First-principles data

- amorphous SiO<sub>2</sub> film surface with an areal OH density of 4.1/nm², MoO2Cl2 adsorbed on a full inhibitor layer of hexamethyldisilazane (bound by SiMe3(NHSiMe3) + H* → SiC3H9* + SiC3H11N; 2.8 per nm²), 1.45 nm² supercell: r2SCAN+rVV10 (remark: not checked against measurements; one patch of a glass that a learned potential made; the slab has a lower form) molecular E<sub>ads</sub>, negative for exothermic adsorption -0.42 eV
- amorphous HfO<sub>2</sub> film surface with an areal OH density of 6.7/nm², bis(ethylcyclopentadienyl)ruthenium adsorbed on a full inhibitor layer of butylphosphonic acid (bound by BuPO3H2 + OH* → PC4H10O3* + H2O; 3.3 per nm²), 1.19 nm² supercell: rev-vdW-DF2//r2SCAN+rVV10 (remark: not checked against measurements; one patch of a glass that a learned potential made) molecular E<sub>ads</sub>, negative for exothermic adsorption -0.71 eV